DFT results

Compound, Case, Method, Remark, Result
ruthenium at the [1-10] tilt Σ11 (113) symmetric coincidence-site-lattice grain boundary in FCC Rh, one impurity atom per 0.84 nm², RPBE, the same calculation in r2SCAN missed its lab check, segregation energy from a substitutional site in bulk Rh (negative if bound) (most stable site) -0.01 eV
isolated neutral Si–Y atom pair, "lowest-lying state found, measured from the free-atom dissociation limit", scalar-relativistic MP2, not checked against measurements, interaction energy (0.25 Å apart) 6265.6 eV; interaction energy (0.3 Å apart) 4080.0 eV; interaction energy (0.35 Å apart) 2804.3 eV; interaction energy (0.4 Å apart) 2018.8 eV; interaction energy (0.45 Å apart) 1492.8 eV; interaction energy (0.5 Å apart) 1102.2 eV
zinc-blende boron monophosphide, "C_B, 1 × 10²⁰ cm⁻³ neutral defects, each with 1 unpaired spin", r2SCAN + T-matrix and Boltzmann transport, this method missed its lab check; leaves out scattering by the defect's spin or reorientation; sensitive to a small gap between the defect's levels, lattice thermal conductivity at 200 K 730 W/(m K); lattice thermal conductivity at 400 K 280 W/(m K); lattice thermal conductivity at 600 K 174 W/(m K)
amorphous TiO2 with 4.1 OH per nm², "reaction [C4H9S]* + Ru(tmm)(CO)3 → [C4H9S]Ru(tmm)(CO)2* + CO (Ru(tmm)(CO)3 = tricarbonyl(trimethylenemethane)ruthenium) at a full inhibitor layer of butanethiol (bound by BuSH + OH* → C4H9S* + H2O; 2.7 per nm²), less one molecule per cell,, 1.46 nm² cell, gas at 10 Pa", transition-state theory on HSE06-D3(BJ)//r2SCAN+rVV10, not checked against measurements; one patch of a glass that a learned potential made; with estimated vibrations, Arrhenius activation energy of desorption of the gaseous product (250 °C) 0.19 eV; log10 of the rate constant of desorption of the gaseous product in s⁻¹ (250 °C) 12.5
unpassivated Ru(0001) surface, "reaction Ru(dmbd)(CO)3 → Ru(dmbd)(CO)2* + CO* (dissociative adsorption; dmbd = 2,3-dimethylbutadiene), 1.01 nm² surface cell", rev-vdW-DF2//r2SCAN+rVV10, r2SCAN+rVV10 missed its lab check on barriers; a lower path may exist, activation barrier (from the adsorbed state) 0.14 eV; transition-state energy (relative to the separated reactants) -3.27 eV; reverse barrier 0.11 eV
chlorine-passivated Si(100)-2×1 surface with a single Cl on every dimer atom, "surface Si atom (bonded to Cl and 3 Si; 1.9 Å below the adsorbate-free surface's top heavy atom; one of 2 alike) beside reacted GaEt3 (split into C4H10ClGa (with Cl from the slab, with no bond to the surface) and C2H5 (on Si)), areal coverage of 0.85 per square nanometer", r2SCAN ΔSCF on r2SCAN+rVV10 geometries, "its lab check passed, but had no case like this; other products may be lower", "core-level Si 2p3/2 binding energy (from the vacuum level of the adsorbate-free surface, calibrated to one measured line) 105.79 eV; core-level Si 2p3/2 binding-energy shift (relative to the substrate's own line) 0.87 eV; initial-state part of the Si 2p3/2 shift (relative to the substrate's own line) 0.65 eV; final-state (screening) part of the Si 2p3/2 shift (relative to the substrate's own line) 0.22 eV"
aqueous [LaCl2(H2O)7]⁺, "capped square antiprismatic, singlet", ωB97M-V/SMD//B3LYP-D4 with 12 explicit outer waters, a species often fell apart among outer waters, total intrinsic atomic orbital charge on the outer waters 0.28 e
"amorphous mixed oxide of indium, gallium and zinc in the atomic proportions 2:1:2", "In atom (bonded to 6 O; 3.86 Å from the defect) at an O vacancy holding one H (charge +1; as H on metal; the missing O was bonded to 3 In; nearest metals In at 2.1 Å, In at 2.1 Å, In at 2.6 Å, In at 3.3 Å and Zn at 3.5 Å)", LAK on r2SCAN geometries, "such values missed their lab check, which had only other elements; a learned potential made the glass", quadrupole coupling C_Q of ¹¹⁵In -298 MHz
a-InGaO (In:Ga = 1:5), "O atom (bonded to 3 Ga; 3.11 Å from the defect) at an O vacancy (charge 0; the missing O was bonded to 3 Ga; nearest metals Ga at 1.5 Å, Ga at 1.6 Å, Ga at 2.2 Å, Ga at 3.5 Å and Ga at 3.9 Å)", r²SCAN, such values missed their lab check; a learned potential made the glass, quadrupole coupling C_Q of ¹⁷O -4.86 MHz; field-gradient asymmetry η 0.80
amorphous In-Ga-Zn oxide (In:Ga:Zn = 1:1:2), "Zn atom (neighbours O at 2.03, 2.06, 2.08, 2.14 and 2.48 Å; nearest metal Zn at 2.93 Å; 2.38 Å from the defect) at interstitial H (charge 0; as H on metal; nearest metals Zn at 1.8 Å, Zn at 2.4 Å, Zn at 2.4 Å, Zn at 2.7 Å and Zn at 3.1 Å)", HSE06 on r2SCAN geometries, a learned potential made the glass; the isotropic part lacks core polarization; this form is never the stable one in HSE06, isotropic ⁶⁷Zn hyperfine coupling -11.5 MHz; principal ⁶⁷Zn hyperfine value (smallest in size) -10.0 MHz; principal ⁶⁷Zn hyperfine value (middle in size) -12.0 MHz; principal ⁶⁷Zn hyperfine value (largest in size) -12.5 MHz
"freestanding HfO₂ membrane with (001) faces and 6 cation layers, derived from the monoclinic P21/c polymorph", "NH groups replacing surface oxygen one for one, 2 per 26 Å² on each face", one-shot HSE06 on r2SCAN+rVV10 orbitals and geometries, not checked against measurements; sensitive to the arrangement of H; the k-mesh can miss a band edge, ionisation energy (mean of both faces) 6.11 eV; electron affinity (mean of both faces) 1.55 eV; calculated band gap (counting any surface states) 4.56 eV
"V_O defect in amorphous In-Ga-Zn oxide, In/Ga/Zn = 5/1/3", average over sites, HSE, a learned potential made the glass; not checked against measurements, "lowest single-hop barrier (charge +2, the vacancy moves) 0.66 eV"
amorphous In-Zn oxide (In:Zn = 1:5), "O atom (bonded to 1 In and 3 Zn at 2.01 to 2.15 Å), defect-free, quenched sample 2", HSE06 on r2SCAN geometries, such values missed their lab check; a learned potential made the glass, quadrupole coupling C_Q of ¹⁷O -1.40 MHz
"aqueous conversion of [Ni(C2H6O7P2)(H2O)4] (octahedral, triplet, ligand bound by 2 phosphoryl O, protonated at alcohol O and phosphoryl O ×2) to [Ni(C2H6O7P2)(H2O)5] (octahedral, triplet, ligand bound by 1 phosphoryl O, protonated at alcohol O and phosphoryl O ×2)", "balanced by liquid water; ligand, in any protonation state: 1-hydroxyethane-1,1-diphosphonate", ωB97M-V/SMD//B3LYP-D4 with no outer waters, not checked against measurements, standard Gibbs energy change at 25 °C 24.4 kJ/mol
bare Mo(110), "reaction MoCl5 → MoCl5* (between the inhibitors) at a full inhibitor layer of 1-octanethiol (bound by OctSH → C8H17S* + ½ H2; 5.9 per nm²), less one molecule per cell,, 1.54 nm² cell", r2SCAN+rVV10, "not checked against measurements; the adsorbed precursor is ionized, so this holds only at about one per cell; the inhibitors move aside, over an unknown barrier; the reference layer relaxed to a lower form; the top may be a constrained point on the way into the layer", activation barrier (from the adsorbed state) 1.02 eV
the gas-phase dissociative electron attachment e⁻ + Ir(thd)(CO)2 → Ir(thd)(CO)⁻ + CO, "thd: 2,2,6,6-tetramethyl-3,5-heptanedionato", r2SCAN-D4//ωB97X-D3(BJ), not checked against measurements, thermochemical threshold energy at 0 K 1.49 eV